Simulation summary

1. reconstructed clean m-HfO₂(001) surface, subsequently with O exchanged for 2 F (5.7 per nm²), recoil ejection of HfF from the surface, single trajectory, 12.41 eV kick to the whole HfF group along the outward normal (3 Hf-O and 3 Hf-F surface bonds, Hf 1.69 Å below the topmost atom), 1.06 nm² cell at 0 K, fragment taken as the kicked atoms with the ligands they carried, less any lost on the way: r²SCAN molecular dynamics (remark: may be off, as the trajectory didn't conserve energy well) height gained by the departing fragment at t = 183.32 fs 3.51 Å, height gained by the departing fragment at t = 240.32 fs 4.01 Å, height gained by the departing fragment at t = 306.18 fs 4.51 Å
2. the reaction N2H4* → 2 NH2* on Ir(111) precovered with 1.9 (EtCp) per nm², 1.61 nm² cell: RPBE//rev-vdW-DF2 activation energy from the adsorbed reactant 0.50 eV, E_TS − E(separately adsorbed products) 0.78 eV
3. hydrolysis of the Si–F bond of Si(OH)₃-F in water, alternative associative route rather than the lowest found, in neat water with 2 additional explicit waters: ωB97M-V/SMD//B3LYP-D4 (remark: this method missed its lab check) ΔG‡ at 25 °C (maximum rise in G from the reactants or any prior minimum) 83.3 kJ mol⁻¹
4. KNbO₃ perovskite, (110)-oriented film under -2% biaxial strain, space group Amm2, pseudocubic axes with a ≤ b, monodomain at 0 K and constant strain: r²SCAN+rVV10 with PBEsol's Born charges and ε∞ (remark: this method missed its lab check; the cell is polar, so this may be a frozen ferroelectric's response) out-of-plane differential permittivity averaged over fields from −1 to +1 MV/cm 26.7, out-of-plane polarization change ΔP_⊥ under a field of 1 MV/cm applied in the stiffer sense 2.17 μC/cm², out-of-plane energy storage density at 1 MV/cm (stiffer polarity) 1.07 J/cm³
5. one Pb atom on a free-standing trigonal-prismatic (1H) MoSe₂ monolayer with two adjacent Se top-bottom pairs missing: RPBE on r²SCAN+rVV10 geometries (remark: the same calculation in r2SCAN+rVV10 missed its lab check) adsorption energy at the most stable site, relative to the isolated atom (positive = bound) 2.77 eV, relative energy of the permeation transition state (reference: isolated atom) -0.47 eV, energy at the most stable site relative to an adatom on the pristine sheet -2.22 eV, saddle-point energy for permeation through the sheet, relative to an adatom on the pristine sheet 0.08 eV
6. Ga-Zn-O in the amorphous phase (Ga:Zn at. ratio 1:5), O atom (bonded to 1 Ga and 2 Zn; 3.79 Å from the defect) at interstitial H (charge -1; as a hydroxyl; nearest metals Ga at 2.2 Å, Ga at 2.5 Å, Zn at 2.6 Å, Zn at 2.6 Å and Zn at 2.9 Å): LAK on r²SCAN geometries (remark: such values missed their lab check; a learned potential made the glass; it may ionize in a larger cell; metals trap two of the electrons, and in HSE06 such forms are almost never as stable as charge +1) ¹⁷O quadrupole coupling C_Q (eQV_zz/h) -4.56 MHz
7. WOF₄ + Si₂H₆ → W(SiH₃O)(SiH₃)F₄ (addition, gas phase): ωB97X-D3(BJ) Hirshfeld partial charge on W in the reaction product 0.81 e, q_Hirshfeld(Si) at the reaction site in the product 0.43 e
8. atomic O on Al(CH₃)-precovered (3.3 nm⁻²) Al/Co-terminated CoAl(110), 0.91 nm² surface supercell: rev-vdW-DF2 (remark: the program warned about an electronic state) shortest O-Al distance (adsorbate O, surface Al) 1.82 Å, shortest O-Co distance (adsorbate O, surface Co) 1.96 Å
9. Bi₃SbTe₆ (R3̄m), point defect Siᵢ, ordered phase of the alloy: DD-RSH-CAM (remark: a lower state may be missing; a further charge may be stable; this method missed its lab check) minimum stable charge q_min 0.00 e
10. isolated Mn adatom on the 4H SiC(0001) surface in which each top Si atom carries a single H, surface reactions not excluded: r²SCAN+rVV10 (remark: this method missed its lab check; it reacts with the surface, and a lower structure may well be missing) E_b = E_slab + E_atom − E_slab+atom 0.89 eV
11. adsorbed NH₃ on the (100) surface of rhodium, 1.16 nm² surface supercell: harmonic free energies on r²SCAN+rVV10//rev-vdW-DF2 (remark: rough, and ignores reactions) equilibrium areal density of the adsorbate at 200 °C and a NH₃ pressure of 10 Pa 0.9 per nm², equilibrium areal density of the adsorbate at 300 °C and a NH₃ pressure of 10 Pa 0.0 per nm², equilibrium areal density of the adsorbate at 400 °C and a NH₃ pressure of 10 Pa 0.0 per nm²
12. In-Zn-O in the amorphous phase (In:Zn at. ratio 1:3), O atom (bonded to 1 In and 3 Zn; 2.67 Å from the defect) at an O vacancy holding one H (charge -1; as H on metal; the missing O was bonded to 1 In and 3 Zn; nearest metals Zn at 1.9 Å, Zn at 2.0 Å, Zn at 2.1 Å, In at 2.2 Å and Zn at 3.1 Å): DFT-r2SCAN (remark: not checked against measurements; a learned potential made the glass; it may ionize in a larger cell; metals trap two of the electrons, and in HSE06 such forms are almost never as stable as charge +1; without the cell's charged background, about 0.2 eV higher per unit of positive charge; with the core hole its sign may differ) O 1s BE shift (initial state only) vs. mean O BE of the defect-free film -0.14 eV, O 1s binding energy shift without final-state effects, relative to the same atom in the absence of the defect -0.15 eV
13. GeSe₂ with an amorphous structure, reaction Se-Se + H2 → Se-H + H-Se of one molecule with one Se-Se bond, d(Se–Se) = 2.35 Å for a single typical bond, attacked Se: 1 Se, 1 Ge, leaving Se: 1 Se, 1 Ge, 94° to the bond: transition-state theory on r²SCAN+rVV10 (remark: not checked against measurements; a learned potential made the glass; other bonds change too; no tunnelling or back reaction) decadic logarithm of the kinetic prefactor in s⁻¹ with the zero-point vibrational term at 25 °C 11.5, intrinsic rate constant at 400 °C with the molecule in place at the bond (log10 of the value in s⁻¹) -1.5, log10 of the number of reactions per bond per second at 400 °C when equilibrated with the gas at 1 bar -5.0, decadic logarithm of the kinetic prefactor in s⁻¹ with the zero-point vibrational term at 400 °C 11.3, intrinsic rate constant at 900 °C with the molecule in place at the bond (log10 of the value in s⁻¹) 3.9, log10 of the number of reactions per bond per second at 900 °C when equilibrated with the gas at 1 bar 0.3
14. In-Zn-O in the amorphous phase (In:Zn at. ratio 2:1), In atom (neighbours O at 2.15, 2.19, 2.20 and 2.20 Å; H at 1.74 Å; nearest metal Zn at 3.08 Å; 1.74 Å from the defect) at an O vacancy with one H 3.7 Å away (charge -1; as H on metal; the missing O was bonded to 1 In and 2 Zn; the metals nearest to the vacant site are Zn at 1.7 Å, In at 1.8 Å, Zn at 1.8 Å, Zn at 3.0 Å and In at 3.4 Å): HSE06 ΔSCF on r²SCAN geometries (remark: not checked against measurements; a learned potential made the glass; it may ionize in a larger cell; metals trap two of the electrons, and in HSE06 such forms are almost never as stable as charge +1; without the cell's charged background, about 0.2 eV higher per unit of positive charge) In 3d binding energy relative to the average for indium in the defect-free film 0.03 eV
15. clean rutile GeO₂(110) slab, ordered monolayer of the phosphonic acid C18H39O3P (R-PO(OH)2 → RPO3H* + H*, R = octadecyl, H* on a surface anion), 2.8 molecules per square nanometre, with 1 in the computational cell: rev-vdW-DF2 (remark: not checked against measurements; sensitive to the slab's thickness) ΔE_rxn per molecule (vs uncoated surface + gas, negative if favourable) -4.36 eV, SAM formation energy per area vs the unfunctionalized surface and gas-phase precursor (favorable when negative) -12.2 eV/nm²
16. amorphous 2:3:1 indium-gallium-zinc oxide, O atom (bonded to 1 In and 2 Ga; 3.61 Å from the defect) at an O vacancy holding one H (charge -1; as H on metal; the missing O was bonded to 2 In and 2 Ga; nearest metals Ga at 1.8 Å, In at 2.4 Å, Ga at 2.5 Å, In at 3.1 Å and In at 3.3 Å): HSE06 on r²SCAN geometries (remark: such values missed their lab check; a learned potential made the glass; it may ionize in a larger cell; metals trap two of the electrons, and in HSE06 such forms are almost never as stable as charge +1) ¹⁷O quadrupole coupling C_Q (eQV_zz/h) 5.67 MHz